amorphous TeO2, reaction Te-O + H2O → Te-OH + H-O of one molecule with one Te-O bond, at one 2.11 Å bond picked for a low transition state, with the attacked Te bonded to 4 O, and the leaving O to 2 Te at an angle of 125° to the bond, before the molecule comes
functional: r2SCAN+rVV10
remark: a learned potential made the glass
Bader charge of the attacked Te: 2.29 e
Bader charge of the leaving O: -1.20 e